When the etch step (*Si)2GeCl2 + Cl2(g) → (*Si)GeCl3 + *SiCl (Cl2 breaking the Ge-Si back bond; once the site has reacted with 1 Cl2; Ge in place of the reacting Si atom) on (2×1) Si(100) with Cl on every dimer atom, one each (1.18 nm^2 surface supercell) is calculated with RPBE//r2SCAN+rVV10 (remark: r2SCAN+rVV10 missed its lab check on barriers; a lower path may exist; includes the strain of a crowded layer), the E_a from the adsorbed state is 1.20 eV, the transition-state energy relative to the separated reactants is 1.29 eV, the reverse reaction barrier is 2.42 eV and the overall activation energy, taken as the largest climb from any state to a later one is 1.29 eV.

We ran HSE06-D3(BJ)//r2SCAN+rVV10 on the reaction O-H* + SiH2(NEt2)2 → O-SiH(NEt2)2* + H2 (SiH2(NEt2)2 = bis(diethylamino)silane) on methylated amorphous SiO2 as a model for SiOCH, with 2.8 Si–CH3 nm⁻² and 1.4 OH nm⁻² (simulation cell cross-section 1.45 nm²) (remark: r2SCAN+rVV10 missed its lab check on barriers; one patch of a glass that a learned potential made; the slab may have a lower form) and found that its activation barrier relative to the adsorbed state is 1.59 eV and its transition-state energy relative to the separated reactants is 0.50 eV.